With r²SCAN, we obtain for CeNpS4 (P4/mmm) an electron effective mass m* of 16.00 m₀.
With r²SCAN, we obtain for EuHO5S (P21/c) an electron effective mass m* of 30.00 m₀.
Calculations on M-neodymium orthoniobate with r²SCAN yield an electron effective mass m* of 1.40 m₀.
Calculations on F6MoZn (C2/m) with r²SCAN+U+rVV10 yield an electron effective mass m* of 42.00 m₀.
With r²SCAN, we obtain for Ca3GaN3 (Cmce) an electron effective mass m* of 1.10 m₀.
Calculations on HgKNaTe2 (I-4m2) with r²SCAN+rVV10 yield an electron effective mass m* of 0.12 m₀.
With r²SCAN+rVV10, we obtain for mercuric peroxide (C2/m) an electron effective mass m* of 0.60 m₀.
With r²SCAN, we obtain for As2CdF13H (P21/c) an electron effective mass m* of 0.74 m₀.
With r²SCAN+rVV10, we obtain for CsLuMnS3 (Cmcm) an electron effective mass m* of 2.40 m₀.
Calculations on BHO3Rb2 (Pnma) with r²SCAN yield an electron effective mass m* of 0.51 m₀.
With r²SCAN, we obtain for AsCs2O4Rb (Imm2) an electron effective mass m* of 0.47 m₀.
With r²SCAN+U, we obtain for trimanganese bis(orthophosphate) (P21/c) an electron effective mass m* of 0.52 m₀.
With r²SCAN, we obtain for Ga3NO3 (R-3m) an electron effective mass m* of 0.25 m₀.
With r²SCAN+U, we obtain for FeLi2O2 (C2/m) an electron effective mass m* of 0.76 m₀.
Calculations on Br5Cs3Pd (P4/mbm) with r²SCAN+rVV10 yield an electron effective mass m* of 9.60 m₀.
With r²SCAN, we obtain for Bi14MoO24 (I4/m) an electron effective mass m* of 0.79 m₀.
Calculations on BrCl3Ti2 (Pmn21) with r²SCAN+U+rVV10 yield an electron effective mass m* of 5.60 m₀.
With r²SCAN, we obtain for Ba2Cu3NaO6 (Fmmm) an electron effective mass m* of 1.60 m₀.
Calculations on yttrium oxide carbodiimide (P63/mmc) with r²SCAN yield an electron effective mass m* of 0.83 m₀.
Calculations on C7H17Cl3NOTa (P-1) with r²SCAN+rVV10 yield an electron effective mass m* of 10.00 m₀.
With r²SCAN, we obtain for CaN2SrZn (I4mm) an electron effective mass m* of 0.99 m₀.
With r²SCAN+rVV10, we obtain for Cl6DyKMg (P-31c) an electron effective mass m* of 2.80 m₀.
With r²SCAN, we obtain for alpha-trizinc diphosphide an electron effective mass m* of 0.21 m₀.
With r²SCAN, we obtain for AlO(OH) (Pmn21) an electron effective mass m* of 0.40 m₀.
With r²SCAN+rVV10, we obtain for diarsenic triselenide (R-3m) an electron effective mass m* of 0.16 m₀. Measurements on As2Se3 (phase not stated) find an electron mass of 0.36 m_e.
With r²SCAN+U, we obtain for TlMnAlF6 (Imma) an electron effective mass m* of 1.50 m₀.
With r²SCAN, we obtain for NdPuZn2Sb2O2 (P4mm) an electron effective mass m* of 17.00 m₀.
With r²SCAN+rVV10, we obtain for AcNaS4Sr2 (P2/m) an electron effective mass m* of 0.49 m₀.
With r²SCAN+rVV10, we obtain for CrNa4Sc3Te8 (R-3m) an electron effective mass m* of 0.90 m₀.
Calculations on BiCl8Co2Tl (R-3) with r²SCAN+U+rVV10 yield an electron effective mass m* of 11.00 m₀.
With r²SCAN+rVV10, we obtain for RbBiMnTe3 (P21/m) an electron effective mass m* of 0.56 m₀.
Calculations on BaO2 (Pnma) with r²SCAN yield an electron effective mass m* of 1.80 m₀.